crystal & space group & method & remark & result \\
\hline
Cl1 Ga1 & C2/m, monoclinic & r2SCAN+D3(BJ) & - & lowest Γ-point phonon frequency excluding acoustic modes (imaginary reported as negative) 59.48 1/cm \\
ordered PbGe₀.₄Si₀.₆ & R3m, rhombohedral & PET-OMAD-S (machine-learned potential) & without LO-TO splitting & highest Γ-point phonon frequency 485 1/cm \\